DFT results

MgO (magnesia) [Fm-3m], lattice O atom given an initial recoil energy, 6-fold coordinated by Mg, 184 atoms in the cell, 0 K, knock-on direction ≈3° from [211] and 33° from an outward bond vector, Mg atom 1.8 Å ahead and 1.1 Å off that line by r2SCAN molecular dynamics (remark: this method missed its lab check in oxides; from the kinematics of one head-on collision with a free atom) -> threshold H ion energy for any lasting displacement damage 184 eV, threshold He ion energy for any lasting displacement damage 64.0 eV, threshold B ion energy for any lasting displacement damage 42.6 eV, threshold F ion energy for any lasting displacement damage 41.3 eV, threshold Ar ion energy for any lasting displacement damage 50.2 eV, threshold As ion energy for any lasting displacement damage 70.7 eV
WS$_{2}$ (tungsten disulphide), lattice W atom given an initial recoil energy, 2H structure, 6-fold S coordination, 150 atoms per simulation cell, 0 K, r2SCAN+rVV10 lattice, initial velocity ≈3° from [0001] and 48° from one of the atom's outgoing bond vectors, along a line missing the S 4.7 Å ahead by 0.2 Å by r2SCAN molecular dynamics (remark: not checked against measurements; not every stronger kick left damage; from the kinematics of one head-on collision with a free atom) -> threshold H ion energy for any lasting displacement damage 691 eV, threshold He ion energy for any lasting displacement damage 180 eV, threshold B ion energy for any lasting displacement damage 71.5 eV, threshold F ion energy for any lasting displacement damage 44.2 eV, threshold Ar ion energy for any lasting displacement damage 25.6 eV, threshold As ion energy for any lasting displacement damage 18.2 eV
GaP (gallium(III) phosphide) [F-43m], lattice P atom given an initial recoil energy, 4-fold coordinated by Ga, 144 atoms in the cell, 0 K, knock-on direction ≈3° from [-1-1-1] and 3° from an outward bond vector, Ga atom 2.4 Å ahead and 0.1 Å off that line by r2SCAN molecular dynamics (remark: not checked against measurements; the pseudopotentials are a few % off in the closest collision; from the kinematics of one head-on collision with a free atom) -> threshold H ion energy for any lasting displacement damage 112 eV, threshold He ion energy for any lasting displacement damage 33.8 eV, threshold B ion energy for any lasting displacement damage 17.9 eV, threshold F ion energy for any lasting displacement damage 14.5 eV, threshold Ar ion energy for any lasting displacement damage 13.9 eV, threshold As ion energy for any lasting displacement damage 16.6 eV